DFT results

Task: estimate the r2SCAN result for B3 Co10 Nb1 [Fm-3m].
Answer: mean Bader charge (Nb) 1.31 e, mean Bader charge (Co) 0.01 e and mean Bader charge (B) -0.48 e

Task: estimate the r2SCAN result for SrCa2S3 [P-3m1].
Answer: shear modulus 39.8 GPa, Young's modulus 97.1 GPa, Poisson ratio 0.22, density 2.98 g/cm³, hydrostatic bulk modulus 58.0 GPa and universal anisotropy index 0.29

Q: What does HSE06 give for Bi1 Ga1 Mg1 [F-43m]?
A: The theoretical least direct gap is 0.53 eV and the theoretical band gap with spin-orbit coupling is 0.00 eV.

Q: What does r²SCAN+rVV10 shifted to the HSE06 gap give for C₁₆H₁₃NO [P-1]?
A: The theoretical onset above band gap is 0.17 eV, the onset of direct absorption at 10 per μm is 2.68 eV, the direct absorption at 589 nm is 0.00 per μm and the efficiency of an ideal solar cell 0.5 μm thick by direct absorption is 9.1 %.

Task: estimate the r²SCAN+rVV10 result for Pd1 Rb2 Te2 [Immm].
Answer: distance to the next valence band 0.17 eV

Task: estimate the r²SCAN+rVV10 result for Mo2 Se2 Ta1 Te4 [R3m].
Answer: bulk modulus 42 GPa

Task: estimate the r2SCAN result for Pt2 Si4 Y3 [C2/m].
Answer: wavelength (dip in reflectance) 440 nm and reflectance (dip in reflectance) 34 %

Task: estimate the r²SCAN + SOC result for Fe1 In5 Ti1 [P4/mmm].
Answer: magnetic anisotropy constant -1.11 MJ/m³ and magnetic anisotropy energy -1.0 meV per magnetic atom

Q: What does HSE06 give for Ca5 O12 P3 [P6₃/m]?
A: The theoretical band gap is 0.0 eV.

Task: estimate the r²SCAN+rVV10 result for S4 Sr1 Y2 [Fd-3m].
Answer: highest NQR line (S) 1.50 MHz

Task: estimate the r2SCAN result for Cr3AsN [I4/mcm].
Answer: log moment slope with log volume 1.60 and hydrostatic bulk modulus 151 GPa

Q: What does r²SCAN+U+rVV10 give for Cl2 H2 Mn1 [C2/m]?
A: The mean Bader basin volume (Mn) is 11.2 Å³, the mean Bader basin volume (H) is 10.1 Å³ and the mean Bader basin volume (Cl) is 29.7 Å³.